DFT results

| formula | system | method | remark | segregation energy from a substitutional site in bulk Au (negative if bound) (most stable site) [eV] |
|---|---|---|---|---|
| F-doped Au Σ5 (310)[001] symmetric tilt grain boundary (fcc) | area per solute atom of 0.54 nm² | RPBE | the same calculation in r2SCAN missed its lab check | -0.25 |